Computed values

WS2, doped with 10^20.3 cm⁻³ Nb, grown at 1100 °C with anion share 0.76 was studied in HSE06 defect energies with mass action (remark: an upper limit), where its log10(compensating charge concentration [cm^-3]) equals 12.
Within our DFT code (r²SCAN), WSe₂ grown at 1100 °C (anion share 0.6) with Nb at a doping level of 10^20.6 cm⁻³ (remark: an upper limit) is found to have a log10(compensating charge concentration [cm^-3]) of 12.
Within our DFT code (r²SCAN), 4H-SiC, doped with 10^17.8 cm⁻³ Al, grown at 1550 °C with anion share 1 (remark: an upper limit) is found to have a log10(compensating charge concentration [cm^-3]) of 12.
Within our DFT code (r²SCAN), Cu₂O grown at 670 °C (anion share 1) with N at a doping level of 10^15 cm⁻³ is found to have a log10(compensating charge concentration [cm^-3]) of 14.43.
Ge:Ga ([Ga] = 10^17.5 cm⁻³) grown at 600 °C was studied in VASP (PBEsol) (remark: an upper limit), where its log10(compensating charge concentration [cm^-3]) equals 12.
a crystal of GaSb with zinc doping of 10^19.26 per cm³, thermally annealed at 350 °C following 400 °C growth at anion share 0.55 under hydrogen at 10^−4 bar was studied in our DFT code (r²SCAN) (remark: an upper limit), where its log10(compensating charge concentration [cm^-3]) equals 12.
SnS grown at 350 °C (anion share 1) with Na at a doping level of 10^18.8 cm⁻³ was studied in VASP (PBEsol with hybrid band edges) (remark: an upper limit), where its log10(compensating charge concentration [cm^-3]) equals 12.